DFT results

DFT-r2SCAN gives Co (No. 225) (fully relaxed (111)[1-10] shear deformation) a Cauchy shear stress τ under 12.2% shear deformation of 5.00 GPa and a Cauchy shear stress τ under 14% shear deformation of 1.13 GPa.